DFT results

| compound | system | functional | remark | result |
|---|---|---|---|---|
| C on Si's site with added H near the interface of nitrided SiO2 on 4H-SiC(11-20) | 6.8 Å from interface 1, 4H-SiC side | DFT (r2SCAN) | one site in one model; the passivant doesn't stay bonded at the defect; not checked against measurements | passivation reaction energy (negative if exothermic) exchanging atoms with H2 molecules (Fermi level at mid-gap of 4H-SiC) 0.64 eV |
| O vacancy with 2 added H atoms near the amorphous SiO2/amorphous InGaZnO4 interface | depth in a-InGaZnO4 = 3.1 Å, relative to interface 2 | DFT (r2SCAN) | one site in one model; a lower structure may be missing; the passivant doesn't stay bonded at the defect; an unsure charge correction; not checked against measurements | passivation reaction energy (negative if exothermic) exchanging atoms with H2 molecules (Fermi level at mid-gap of amorphous InGaZnO4) -2.49 eV |
| an O vacancy with added H near the interface of amorphous Al2O3 on β-Ga2O3(-201) | 6.0 Å into the β-Ga2O3 from interface 1 | DFT (r2SCAN) | one site in one model; the passivant doesn't stay bonded at the defect; its depth differs with its charge; not checked against measurements | passivation reaction energy (negative if exothermic) exchanging atoms with H2 molecules (Fermi level at mid-gap of β-Ga2O3) -0.26 eV |
| a Ga vacancy with added 3 H near the interface of amorphous Al2O3 on amorphous InGaZnO4 | 2.2 Å into the amorphous InGaZnO4 from interface 1 | HISS | one site in one model; includes a wider rearrangement of the stack; not checked against measurements | passivation reaction energy (negative if exothermic) exchanging atoms with H2 molecules (Fermi level at mid-gap of amorphous InGaZnO4) -6.60 eV |